Simulation summary

r2SCAN gives the a-SiO₂/a-HfO₂ heterostructure with a ternary oxide interlayer of 50 cation% La and 50 cation% Tc (remark: a learned potential made the glass) a threshold shift of -0.460 V, an added thickness of 4.41 Å and an energy per cation from its crystalline oxide of -0.471 eV.